Computed values

GeSc2STe3 in Imm2 by SevenNet-0 (machine-learned potential) (remark: doubtful: it relaxed to a cell whose proportions differ from the given one's by over 8%; without LO-TO splitting) → maximum zone-center phonon frequency (no LO-TO splitting) 292 1/cm
trigonal AsLiO2 in P3m1, #156 by PBE+D3(BJ) → electron effective mass m* 1.08 m0
monoclinic Ge2O6Ti in C2, #5, +3% uniaxial strain along [001] by optB88-vdW (remark: doubtful) → harmonic mean of the directional hole effective masses 4.726 m0
rhombohedral Al2PSb in R3m, #160 by r²SCAN → harmonic mean of the directional hole effective masses 0.243 m0
rhombohedral Co2NiRh in R-3m, #166 by GGA-PBE → density of states within about 0.2 eV of the Fermi energy 1.328 states/eV per atom, mean carrier speed at the Fermi energy 2.885 10⁵ m/s, DOS spin polarization near EF -60.59 %, max. atomic spin moment ms 1.826 μB, polarization-averaged intraband plasma energy 6.371 eV, Drude ħω_p (ab-plane component) 6.746 eV
monoclinic InN6Sc5 in P2/m, #10 by GGA-PBEsol → calculated lowest direct bandgap 0.454 eV
ScIn4GaN6 in C2/m by MACE-MPA-0 (machine-learned potential) → volume per atom 12 A^3/atom
tetragonal BaO2SSn in P4/mmm, #123 by MACE-MPA-0 (machine-learned potential) → volume per atom 19 A^3/atom
rhombohedral CGeSn2 in R3m, #160 by GGA-PBE (remark: doubtful) → mean carrier speed at the Fermi energy 6.569 10⁵ m/s
tetragonal RuW in P4/mmm, #123 by PET-OMat-S (machine-learned potential) (remark: without LO-TO splitting) → maximum zone-center phonon frequency (no LO-TO splitting) 199 1/cm
HfS5SeSn2, nanosheet, -2.4% biaxial strain in its plane by PBE0@PBE → calculated lowest direct bandgap 2.673 eV
Ga3Al3N5As in Cm, -1% biaxial strain in the (010) plane by PET-OMat-S (machine-learned potential) → volume per atom 13 A^3/atom
In3GaNSb3 in Pmm2 by GGA-PBE → volume per atom 29 A^3/atom
HfPtSi in F-43m by GGA-PBE → formation energy -1.0 eV atom⁻¹
orthorhombic GeO4Si in Cmmm, #65, -1% biaxial strain in the (001) plane by GGA-PBEsol → lattice constant a 6.001 Å, unit-cell parameter b 6.067 Å, lattice parameter c 2.802 Å, mass per unit volume 5.362 g/cm³, mean NN distance 1.799 Å, min. Si–1NN distance 1.778 Å
trigonal MgO4Zn3 in P3m1, #156, +2.4% biaxial strain in the (0001) plane, other dimensions held by GGA-PBE (remark: doubtful) → static k value 10